DFT results

Compound, Symmetry, Method, Single-crystal elastic constant C11 [GPa], Single-crystal elastic constant C12 [GPa], Single-crystal elastic constant C13 [GPa], Single-crystal elastic constant C22 [GPa], Single-crystal elastic constant C23 [GPa], Single-crystal elastic constant C33 [GPa]
Ca-Ag-Bi compound Ca₆Ag₅Bi, "Immm, #71", r2SCAN meta-GGA, 70.8, 30.7, 23.0, 67.5, 25.2, 68.7